Simulation summary

1. BaPd2Ag3 (P6/mmm): r²SCAN DOS at EF 0.28 per eV per atom
2. Au5AlBi (P4/mmm, No. 123): r²SCAN DOS at EF 0.32 per eV per atom
3. FePd2Pt2 (I4/mmm, No. 139): r²SCAN DOS at EF 0.81 per eV per atom
4. AgAu10Ga2 (Fmmm, No. 69): r²SCAN DOS at EF 0.27 per eV per atom
5. VNi4Pt4 (I4/mmm): r²SCAN DOS at EF 0.72 per eV per atom
6. FePd2Au3 (P-1, No. 2): r²SCAN DOS at EF 0.45 per eV per atom
7. CrTa3S6 (P6_322, No. 182): r²SCAN DOS at EF 0.17 per eV per atom
8. ZrIrIn2 (Cmcm): r²SCAN DOS at EF 0.22 per eV per atom
9. LaSc2Ga3 (P4/mmm, No. 123): r²SCAN DOS at EF 0.44 per eV per atom
10. Y3Ga4Ge2 (P-62m, No. 189): r²SCAN DOS at EF 0.38 per eV per atom
11. Cu2RhSe2S (C2/m, No. 12): r²SCAN DOS at EF 0.51 per eV per atom
12. Zr3PdZn3 (Imm2, No. 44): r²SCAN DOS at EF 0.73 per eV per atom